Simulation summary

When Ti5CO2N2 (space group C2/m) is calculated with r2SCAN meta-GGA, the bulk modulus K is 256 GPa.
When Y4Sr3O9 (space group R32) is calculated with r2SCAN+rVV10, the density is 4.95 g/cm³, the ΔE vs. competing phases is 91 meV/atom and the cohesive energy (E_coh) is 6.57 eV/atom.